formula & symmetry & case & method & result \\
\hline
ilmenite CdSnO3 & R-3 & -1.2% biaxial strain in the (10-10) plane & DFT (r2SCAN) & lowest zone-center optical phonon frequency (negative if imaginary) 111.3 1/cm; mean electronic dielectric constant ε_∞ 4.315; long-wavelength index of refraction (isotropic average) 2.077 \\
BaAu₂P₄ & No. 70 & biaxial ε_∥ = -1%, (010) plane & DFT (r2SCAN) & lowest zone-center optical phonon frequency (negative if imaginary) 23.70 1/cm \\
HgGaBr & No. 156 & - & r²SCAN+rVV10 & lowest zone-center optical phonon frequency (negative if imaginary) 60.09 1/cm \\
CuInGeS4 & I-4 & +1% biaxial strain in the (100) plane & DFT (r2SCAN) & lowest zone-center optical phonon frequency (negative if imaginary) 82.57 1/cm; mean electronic dielectric constant ε_∞ 6.678; long-wavelength index of refraction (isotropic average) 2.584 \\
lutetium tantalate & No. 13 & +2.4% uniaxial deformation along [010], cell otherwise fixed & DFT (PBEsol) & lowest zone-center optical phonon frequency (negative if imaginary) 75.62 1/cm \\
AcSCl & No. 216 & biaxial ε_∥ = -0.5%, (111) plane & BEEF-vdW & lowest zone-center optical phonon frequency (negative if imaginary) 142.8 1/cm \\
Ga₂TeS & No. 164 & +6.75% [11̄00]/[0001] shear strain & PET-OMat-S+D3(BJ) (machine-learned potential) & lowest zone-center optical phonon frequency (negative if imaginary) 11.25 1/cm \\
manganese aluminum & No. 221 & biaxial ε_∥ = -0.8%, (110) plane & hybrid DFT (HSE06) & lowest zone-center optical phonon frequency (negative if imaginary) 279.9 1/cm \\